With ωB97X-D3(BJ), we obtain for the gas-phase protolysis SiH(N(CH3)2)3 + CH3SH → Si(N(CH3)2)3(SCH3) + H2 a reaction entropy ΔSr (298 K, 1 bar) of -52.5 J/(mol K) and a ΔZPE_rxn of -10.5 kJ mol⁻¹.
With ωB97X-D3(BJ), we obtain for the gas-phase oxidative addition TaHCp2 + HI → TaH2Cp2I a reaction entropy ΔSr (298 K, 1 bar) of -175.6 J/(mol K) and a ΔZPE_rxn of 20.4 kJ mol⁻¹.
Calculations on the gas-phase reaction Hf(CH3)2Cp2 + SiH3NHSiH3 → Hf(N(SiH3)2)(CH3)2Cp + CpH (second reactant: a molecular model of an imide bridge; surface modeled: silicon nitride) with ωB97X-D3(BJ) yield a reaction entropy ΔSr (298 K, 1 bar) of 28.1 J/(mol K).